Q: What does PBEsol ΔSCF on r2SCAN+rVV10 geometries give for an O atom (in C12H9Co2O6; bonded to C, and to Si of the surface; O-C 1.23 Å, O-surface Si 1.74 Å) of reacted dicobalt hexacarbonyl tert-butylacetylene (split into C12H9Co2O6 (on N and Si) and H (on N)) on bare (0001) face of beta-Si3N4 (at a coverage of 0.67/nm²) (remark: not checked against measurements; the surface is metastable, as it has a lower form; other products may be lower)?
A: The core-level O 1s binding-energy shift (relative to O bonded to C in gaseous CCTBA) is -0.35 eV.